Simulation summary

When the etch step (*Si)(*SiH)SiCl2 + Cl2(g) → (*SiH)SiCl3 + *SiCl (Cl2 breaking the Si-Si back bond; once the site has reacted with 1 HCl) on Si(110), with one H on each top Si atom (1.25 nm² cell) is calculated with transition-state theory on r²SCAN+rVV10 (remark: this method missed its lab check on barriers; a lower path may exist), the log10 of the rate of crossing the barrier in s⁻¹ (from the gas at 1 Torr, per free site, 25 °C) is -15.3, the log10 of the rate of crossing the barrier in s⁻¹ (from the gas at 1 Torr, per free site, 250 °C) is -7.6, the log10 of the rate of crossing the barrier in s⁻¹ (from the gas at 1 Torr, per free site, 600 °C) is -3.4, the log10 of the rate constant of crossing the barrier in s⁻¹ (from the adsorbed state, 25 °C) is -9.1, the log10 of the rate constant of crossing the barrier in s⁻¹ (from the adsorbed state, 250 °C) is -0.1 and the log10 of the rate constant of crossing the barrier in s⁻¹ (from the adsorbed state, 600 °C) is 4.7.
We ran transition-state theory on ωB97M-V//r²SCAN+rVV10 on the etch step (*O)Si(CH3)3 + HCl(g) → *OH + SiCl(CH3)3(g) (HCl breaking the last Si-O back bond) on TMS-capped α-cristobalite SiO$_{2}$(101) (2.4 OTMS/nm², 2.4 OH/nm²) (1.63 nm² cell) (remark: r2SCAN+rVV10 missed its lab check on barriers) and found that its log10 of the rate of crossing the barrier in s⁻¹ (from the gas at 1 Torr, per free site, 25 °C) is -21.9, its log10 of the rate of crossing the barrier in s⁻¹ (from the gas at 1 Torr, per free site, 250 °C) is -11.6, its log10 of the rate of crossing the barrier in s⁻¹ (from the gas at 1 Torr, per free site, 600 °C) is -6.1, its log10 of the rate constant of crossing the barrier in s⁻¹ (from the adsorbed state, 25 °C) is -18.9, its log10 of the rate constant of crossing the barrier in s⁻¹ (from the adsorbed state, 250 °C) is -5.7 and its log10 of the rate constant of crossing the barrier in s⁻¹ (from the adsorbed state, 600 °C) is 1.3.
We ran transition-state theory on RPBE//r²SCAN+rVV10 on the reaction SiH4(g) → SiH3* + H* (dissociative adsorption; SiH3 goes to the C atom and H to the Si atom) at the two atoms of one dimer (bare Si and bare C) on clean Si(001)-2×1 (2.36 nm² cell) (remark: r2SCAN+rVV10 missed its lab check on barriers) and found that its log10 of the rate of crossing the barrier in s⁻¹ (from the gas at 1 Torr, per free site, 400 °C) is -0.1, its log10 of the rate of crossing the barrier in s⁻¹ (from the gas at 1 Torr, per free site, 600 °C) is 0.6, its log10 of the rate of crossing the barrier in s⁻¹ (from the gas at 1 Torr, per free site, 800 °C) is 1.0 and its log10 of the rate of crossing the barrier in s⁻¹ (from the gas at 1 Torr, per free site, 1000 °C) is 1.4.
When the etch step (*Ge)(*GeH)(*Si)SiH + HCl(g) → (*Ge)(*GeH)(*Si)SiCl + H2(g) (HCl replacing H) on Si$_{0.5}$Ge$_{0.5}$(100)-(2×1) with one H per dimer atom (at a site where one Si atom starts bonded to H at 1.49, Si at 2.36, Ge at 2.40, Ge at 2.45 Å, 1.22 nm² cell) is calculated with transition-state theory on RPBE//r²SCAN+rVV10 (remark: r2SCAN+rVV10 missed its lab check on barriers; one random arrangement of the alloy), the log10 of the rate of crossing the barrier in s⁻¹ (from the gas at 1 Torr, per free site, 25 °C) is -22.3, the log10 of the rate of crossing the barrier in s⁻¹ (from the gas at 1 Torr, per free site, 250 °C) is -11.3 and the log10 of the rate of crossing the barrier in s⁻¹ (from the gas at 1 Torr, per free site, 600 °C) is -5.3.
We ran transition-state theory on HSE06-D3(BJ)//r²SCAN+rVV10 on the reaction Ga(CH3)3(g) + H* → Ga(CH3)2* + CH4(g) (exchange with a surface group; the molecule's C atom bonds to the surface group's H atom, and the rest of the molecule stays on the surface) at a surface P atom on GaP(001) 2×2 surface under H coverage (one H on each dimer, 1.18 nm² cell) (remark: not checked against measurements) and found that its log10 of the rate of crossing the barrier in s⁻¹ (from the gas at 1 Torr, per free site, 400 °C) is -1.2, its log10 of the rate of crossing the barrier in s⁻¹ (from the gas at 1 Torr, per free site, 550 °C) is -0.9, its log10 of the rate of crossing the barrier in s⁻¹ (from the gas at 1 Torr, per free site, 700 °C) is -0.7, its log10 of the rate constant of crossing the barrier in s⁻¹ (from the adsorbed state, 400 °C) is 3.9, its log10 of the rate constant of crossing the barrier in s⁻¹ (from the adsorbed state, 550 °C) is 5.4 and its log10 of the rate constant of crossing the barrier in s⁻¹ (from the adsorbed state, 700 °C) is 6.5.
We ran transition-state theory on ωB97M-V//r²SCAN+rVV10 on the etch step CH3Cl(g) → CH3 (on 1 O) + Cl (on 2 Zn) (CH3Cl breaking its C-Cl bond) on bare amorphous InGaZnO4 (1.16 nm² cell) (remark: not checked against measurements; one patch of a glass that a learned potential made) and found that its log10 of the rate of crossing the barrier in s⁻¹ (from the gas at 1 Torr, per free site, 250 °C) is 4.0, its log10 of the rate of crossing the barrier in s⁻¹ (from the gas at 1 Torr, per free site, 600 °C) is 3.4, its log10 of the rate constant of crossing the barrier in s⁻¹ (from the adsorbed state, 25 °C) is 0.3, its log10 of the rate constant of crossing the barrier in s⁻¹ (from the adsorbed state, 250 °C) is 5.4 and its log10 of the rate constant of crossing the barrier in s⁻¹ (from the adsorbed state, 600 °C) is 8.1.
When the reaction GeH4(g) + Cl* → H* + GeH3Cl(g) (exchange with a surface group; the two bonds swap partners) at a surface Ge atom on Ge(111)-Cl surface (1.25 nm² cell) is calculated with transition-state theory on RPBE//r²SCAN+rVV10 (remark: not checked against measurements), the log10 of the rate of crossing the barrier in s⁻¹ (from the gas at 1 Torr, per free site, 300 °C) is -18.1, the log10 of the rate of crossing the barrier in s⁻¹ (from the gas at 1 Torr, per free site, 400 °C) is -15.0 and the log10 of the rate of crossing the barrier in s⁻¹ (from the gas at 1 Torr, per free site, 500 °C) is -12.7.
When the etch step (*N)2(*NH)SiF + HF(g) → (*N)(*NH)SiF2 + *NH (HF breaking the Si-N back bond (to *N), with a neighbouring group of the surface as the proton's relay) on β-Si3N4(0001) with 6.0 NH2 and 6.0 NH per nm² (1.50 nm² cell) is calculated with transition-state theory on r²SCAN+rVV10 (remark: this method missed its lab check on barriers), the log10 of the rate of crossing the barrier in s⁻¹ (from the gas at 1 Torr, per free site, 250 °C) is -10.8, the log10 of the rate of crossing the barrier in s⁻¹ (from the gas at 1 Torr, per free site, 600 °C) is -5.5, the log10 of the rate constant of crossing the barrier in s⁻¹ (from the adsorbed state, 25 °C) is -24.0, the log10 of the rate constant of crossing the barrier in s⁻¹ (from the adsorbed state, 250 °C) is -8.3 and the log10 of the rate constant of crossing the barrier in s⁻¹ (from the adsorbed state, 600 °C) is 0.0.